Calculations on the reaction Ni(acac)2* → Ni(acac)* + acac* on Ni/Si-terminated NiSi(111) precovered with 1.3 acac per nm² (1.54 nm² cell, acac: acetylacetonate) with rev-vdW-DF2 (remark: this method missed its lab check on clean surfaces' barriers; the saddle has no imaginary mode on a rigid slab; DFT didn't follow the whole path) yield an activation barrier from the adsorbed reactant of 0.21 eV and an energy of the transition state relative to the gas-phase reactant of -1.55 eV.
With rev-vdW-DF2, we obtain for the surface reaction N(CH3)2(a) → CH3NCH2(a) + H(a) on the Si termination of hexagonal MoSi2(10-11) (remark: this method missed its lab check) an activation barrier from the adsorbed reactant of 1.08 eV.
Calculations on the elementary step CH3CH(CH2)CH3* + * → CH3C(CH2)CH3* + H* on RuAl(100) with Al termination with RPBE//rev-vdW-DF2 yield an activation barrier from the adsorbed reactant of 0.98 eV.
Calculations on the reaction HN(CH3)2* → N(CH3)2* + H* on Mo(110) with optB88-vdW//rev-vdW-DF2 (remark: the same calculation in rev-vdW-DF2 missed its lab check) yield an activation barrier from the adsorbed reactant of 0.89 eV and an energy of the transition state relative to the gas-phase reactant of -0.46 eV.
With rev-vdW-DF2, we obtain for MoO(NH)Cl4* → MoOCl4* + NH* on the Mo/N-terminated β-Mo2N(001) surface (remark: this method missed its lab check) an activation barrier from the adsorbed reactant of 0.49 eV.
Calculations on the reaction CF2O* → CF2* + O* on Rh(111) with RPBE//rev-vdW-DF2 (remark: the reactant is unbound in this method, so this means little) yield an activation barrier from the adsorbed reactant of 0.96 eV.
With optB88-vdW//rev-vdW-DF2, we obtain for CH3CH(ads) → CH3C(ads) + H(ads) on the Co(0001) surface (remark: the same calculation in rev-vdW-DF2 missed its lab check) an activation barrier from the adsorbed reactant of 0.10 eV.
Calculations on CH2C(CH2)O(ads) → CH2C(CH)O(ads) + H(ads) on the Ru(10-15) surface with rev-vdW-DF2 (remark: this method missed its lab check) yield an activation barrier from the adsorbed reactant of 0.63 eV.
Calculations on the elementary step CCCCC* + * → CCC* + C2* on Si-terminated TaSi2(10-12) with rev-vdW-DF2 (remark: this method missed its lab check; the surface itself rearranges) yield an activation barrier from the adsorbed reactant of 0.90 eV.
With optB88-vdW//rev-vdW-DF2, we obtain for SiF3* dissociation to SiF2* + F* on Si-terminated RhSi(011), a MnP-type structure indexed with b < a < c (remark: the same calculation in rev-vdW-DF2 missed its lab check) an activation barrier from the adsorbed reactant of 0.16 eV.
With r2SCAN+rVV10//rev-vdW-DF2, we obtain for the reaction Si2Cl6* → 2 SiCl3* on Si-terminated NbSi2(10-12) precovered with 3.9 CH3O per nm² (1.53 nm² cell) (remark: the same calculation in rev-vdW-DF2 missed its lab check on clean surfaces' barriers; the surface itself rearranges; the layer rearranges into a higher form than its reference, and a lower one may exist; an adsorbed state may be short-lived; only an estimate, as no saddle converged) an activation barrier from the adsorbed reactant of 0.96 eV.
Calculations on SiClN(CH3)2* → N(CH3)2* + SiCl* on the Si-terminated ZrSi2(021) surface (c < a < b) with rev-vdW-DF2 (remark: this method missed its lab check) yield an activation barrier from the adsorbed reactant of 0.40 eV.
Calculations on the reaction AlH2(Cp)* → AlH2* + (Cp)* on Al-terminated θ-CuAl2(001) with RPBE//rev-vdW-DF2 yield an activation barrier from the adsorbed reactant of 0.58 eV and an energy of the transition state relative to the gas-phase reactant of -0.53 eV.
Calculations on the reaction SiCl3OH* → SiCl3* + OH* on Si-terminated Mo3Si(110) with rev-vdW-DF2 (remark: this method missed its lab check; the barrier may be too low, as DFT didn't follow the whole path; DFT didn't follow the whole path) yield an activation barrier from the adsorbed reactant of 0.27 eV and an energy of the transition state relative to the gas-phase reactant of -0.31 eV.
Calculations on the reaction CH2CCHC(CH2)O* → CH2C(O)CHCCH* + H* on Sc/Si-terminated ScSi(010) (axes c < a < b) with RPBE//rev-vdW-DF2 yield an activation barrier from the adsorbed reactant of 1.35 eV.
Calculations on the elementary step SiH3SiHSiH3* + * → SiH3SiH* + SiH3* on Si-terminated CoSi2(111) with RPBE//rev-vdW-DF2 (remark: a bond is so stretched that an adsorbate may be little more than its pieces; the saddle has no imaginary mode on a rigid slab) yield an activation barrier from the adsorbed reactant of 0.20 eV.